Compound & System & Method & Remark & Energy relative to N on the surface [eV] \\
\hline
atomic nitrogen incorporated interstitially just below the Al-terminated (100) facet of RuAl & least tightly bound of 7 adsorbed N per cell (9.8 per nm²), incorporated at its most favorable site 2.15 to 4.3 Å into the slab, with the others kept on the surface & RPBE on rescaled rev-vdW-DF2 geometries & the same calculation in rev-vdW-DF2 missed its lab check on pure metals & 1.47 \\